- B replacing a host Si atom at the Σ5 (210)[001] symmetric tilt GB of diamond-cubic Si, substituting for Si 1.9 Å from the boundary plane, charge -1, one solute atom per 0.99 nm²: r²SCAN (remark: not checked against measurements; no finite-size charge correction) E_seg vs. substitutional solute in bulk Si (E_seg < 0: segregation favored) -0.13 eV